## rhombohedral Cs₄NaSnWO₃F₉(0001) surface (R3m, no. 160)
r²SCAN results
E_surf: 0.2 J m-2

## tetragonal TaNb₄S₄(310) surface (I4/m, no. 87)
r²SCAN results
workfunction: 3.8 eV

## orthorhombic Co₁₃Ni₃ (Amm2, no. 38)
r²SCAN results
bulk modulus K: 226 GPa

## monoclinic Ba₇CrNb₁₆O₄₈ (Pm, no. 6)
r2SCANh results
remark: the magnetic order is undecided
largest site-resolved magnetic moment: 3.02 Bohr magnetons
saturation magnetisation μ_0M_s: 0.05 T

## CaRhAs (Pnma)
r²SCAN results
formation energy per atom: -1.0 eV per atom

## tetragonal Ni₃Pd (I4/mmm, no. 139)
r²SCAN results
cell volume per atom: 12 Å³/atom

## Hf4AsN4Te (Pmmm)
r²SCAN results
formation energy per atom: -1.5 eV per atom

## rhombohedral Sn₃Si₂O(PO₄)₆ (R-3, no. 148)
r²SCAN results
ρ: 3.19 g/cm^3
decomposition energy ΔEd (compound minus competing phases): -5 meV/atom
E_coh: 5.44 eV per atom

## orthorhombic Co₂NiGe₃(011) surface (Pnma, no. 62)
RPBE results
remark: on (011), nearest to Co
activation barrier Ea for dissociating gaseous H₂ on the surface, calculated with the RPBE functional: 0.18 eV

## tetragonal Ta₈CuSe₂ (P-4m2, no. 115)
r²SCAN results
total magnetic moment per atom: 0.0 μB/atom

## Ba2CaB2N4 (Cmmm)
r2SCAN+rVV10 results
formation energy per atom: -1.3 eV per atom

## monoclinic LiMgMnIn₁₄As₁₆ (C2, no. 5)
r²SCAN results
ρ: 5.31 g/cm^3
decomposition energy ΔEd (compound minus competing phases): 40 meV/atom
E_coh: 3.01 eV per atom
electronic DOS g(EF): 0.12 per eV per atom